r2SCAN+D3(BJ) predicts that a 2D sheet of Sb$_{2}$S$_{2}$Te in R-3m, rhombohedral (3 layers) has an electron affinity (EA) of 4.89 eV.

optB88-vdW gives the (010) surface of In5N2P3 in Cm (3.9 Å film) an electron affinity (EA) of 3.80 eV.